Calculations on YBi$_{2}$O$_{4}$Cl [P4/mmm, #123] with DFT-r2SCAN yield a net magnetization of 0.00 μB per atom. With DFT-r2SCAN, we obtain for Ba$_{2}$NiGe$_{3}$ [P-62m, #189] a net magnetization of 0.00 μB per atom. Calculations on NaMgP [P4/nmm, #129] with DFT-PBE yield a net magnetization of 0.00 μB per atom. With DFT-r2SCAN, we obtain for CaMnOsGe$_{2}$ [I-4m2, #119] a net magnetization of 0.60 μB per atom. With r2SCAN+U, we obtain for monoclinic MnAgK2Br6 [No. 14] a net magnetization of 0.40 μB per atom. With DFT-r2SCAN, we obtain for GdPtGe [P-6m2, #187] (remark: the magnetic order is undecided) a net magnetization of 2.41 μB per atom. Calculations on Li5Mn4O10 [C2] with r2SCAN+U (remark: the magnetic order is undecided) yield a net magnetization of 0.68 μB per atom. With DFT-r2SCAN, we obtain for ThNiCu [P6/mmm, #191] a net magnetization of 0.00 μB per atom. With DFT-PBE, we obtain for NbV$_{2}$ [Fd-3m, #227] a net magnetization of 0.00 μB per atom. Calculations on Fe2(BO3)(CO3) [R32] with DFT-r2SCAN yield a net magnetization of 0.00 μB per atom. With DFT-HSE06, we obtain for Ba3Pd2O4Br2 [I4/mmm] a net magnetization of 0.00 μB per atom. With r2SCAN+D4, we obtain for Ga$_{2}$SeS$_{2}$ [Imm2, #44] a net magnetization of 0.00 μB per atom. With r2SCAN+U, we obtain for Tl$_{2}$MnF$_{6}$ [P4/nmm, #129] a net magnetization of 0.00 μB per atom. Calculations on KCoVO$_{4}$ [I-4, #82] with DFT-PBE yield a net magnetization of 0.00 μB per atom. With DFT-PBE, we obtain for Zr5Sn3C [P63/mcm] a net magnetization of 0.00 μB per atom. With r2SCAN+U, we obtain for Ba$_{4}$Fe$_{4}$O$_{9}$ [Pmmm, #47] (remark: the magnetic order is undecided) a net magnetization of 0.00 μB per atom. With r2SCAN+rVV10, we obtain for Cd$_{3}$PCl$_{3}$ [Pm-3m, #221] a net magnetization of 0.00 μB per atom. With DFT-r2SCAN, we obtain for Gd2Ir11B7 [Pm] a net magnetization of 0.00 μB per atom. With DFT-PBE, we obtain for cesium hexafluoroantimonate [R-3, #148] a net magnetization of 0.00 μB per atom. Calculations on thallium tin triiodide [Imma, #74] with DFT-r2SCAN yield a net magnetization of 0.00 μB per atom. With r2SCANh, we obtain for AlSbO4 [P-421m] a net magnetization of 0.00 μB per atom. With r2SCAN+rVV10, we obtain for BaBiF$_{6}$ [P-1, #2] a net magnetization of 0.00 μB per atom. Calculations on Li$_{11}$Co$_{6}$O$_{18}$ [Fdd2, #43] with r2SCAN+U yield a net magnetization of 0.00 μB per atom. Calculations on Fe$_{3}$(OH)Cl$_{5}$ [Cm, #8] with r2SCAN+rVV10 yield a net magnetization of 0.00 μB per atom. With DFT-r2SCAN, we obtain for KAgO [P4$_{2}$/mmc, #131] a net magnetization of 0.00 μB per atom. With r2SCAN+U, we obtain for CsCr$_{2}$F$_{6}$ [Pnma, #62] (remark: the magnetic order is undecided) a net magnetization of 0.78 μB per atom. Calculations on PdReCl$_{6}$ [P-31c, #163] with r2SCAN+rVV10 yield a net magnetization of 0.00 μB per atom. With r2SCAN+rVV10, we obtain for ZrBBi [P-3m1, #164] a net magnetization of 0.00 μB per atom. With r2SCANh, we obtain for RbMg6Se6Br [Imm2] a net magnetization of 0.00 μB per atom. With r2SCAN+D3, we obtain for β-zirconium diiodide a net magnetization of 0.00 μB per atom. Calculations on InTeI [P21/c] with r2SCAN+rVV10 yield a net magnetization of 0.00 μB per atom. Calculations on NaCa4(BO3)3 [Ama2] with DFT-r2SCAN yield a net magnetization of 0.00 μB per atom.